First-principles data

| compound | system | method | remark | rate of change of the diffusion barrier with equibiaxial tensile strain in the (001) plane, lowest value over orientations [meV/%] | dE_m/dε for in-plane biaxial strain, (001) plane (ε > 0 in tension, max. over orientations) [meV/%] | minimum strain derivative of the migration barrier over orientations, uniaxial stress along [110] (tensile strain positive) [meV/%] | maximum strain derivative of the migration barrier over orientations, uniaxial stress along [110] (tensile strain positive) [meV/%] |
|---|---|---|---|---|---|---|---|
| C-type yttrium sesquioxide | Fe interstitial migration, path: the lowest for long-range travel, charge +3 | DFT (PBEsol) | the supercell may bias an open shell's anisotropy; not checked against measurements | -16 | 50 | -51 | 72 |